Calculated properties

low-density amorphous InGaZnO₄ (5.53 g/cm³), Zn atom (bonded to 4 O at 1.89 to 2.03 Å), quenched sample no. 8, free of defects by LAK on r2SCAN geometries (remark: such values missed their lab check; a learned potential made the glass; the sign means little, as η is near 1) -> quadrupole coupling C_Q of ⁶⁷Zn 17.0 MHz
SiO₂(101) (α-cristobalite, 4.9 single silanols/nm²), band of the O-H stretch of weakly hydrogen-bonded OH bonded to Si (2 modes per cell) at the reacting site before the step O-H* + SiPh(OMe)3 → O-SiPh(OMe)2* + MeOH, lateral cell size 1.6 nm² by r2SCAN+rVV10 (remark: such values missed their lab check in r2SCAN+rVV10) -> harmonic wavenumber (intensity-weighted mean) 3697 cm-1, harmonic wavenumber with D in place of H 2692 cm-1
AlMe3 adsorbed on Ru(0001), with a quarter layer of O in hcp hollows (2×2), coverage 0.99 per nm², reacted: split into AlC2H6 (on O and Ru) and CH3 (on Ru), 1 Al-C bond opened by vdW-DF2 (remark: not checked against measurements; counts from the monomer, though the vapour can be largely dimers; other products may be lower) -> reactive adsorption energy from the gas (negative if exothermic) -1.10 eV